Computed values

GW (G0W0 from PBEsol) gives Mg4STe3 in P-4m2 (+1.5% biaxial strain in the (001) plane) a calculated Eg^dir of 3.235 eV.
GGA-PBEsol predicts that Hg4S2TeSe in P-4m2 (+3.6% biaxial strain in the (110) plane) has a cell parameter a of 4.294 Å, a unit cell dimension c of 25.23 Å, a theoretical density of 7.695 g/cm3, a nearest-neighbor distance averaged over all atoms of 2.629 Å, a shortest center-to-vertex distance in the Te coordination polyhedron of 2.803 Å and a longest Te–neighbour distance in the first coordination sphere of 2.807 Å.